First-principles data

the study of a defect (r2SCAN, against HSE06's band edges, with one trapped carrier's self-interaction removed) gives Zn on Ga's site in wurtzite GaN [P63mc] a defect's formation energy in mid-gap, under the growth that favours it of 1.53 eV. r2SCAN+U predicts that the orthorhombic Ba1 Co1 O5 Sm2(013) surface [No. 71] has an adsorption energy of H on an anion of 0.17 eV.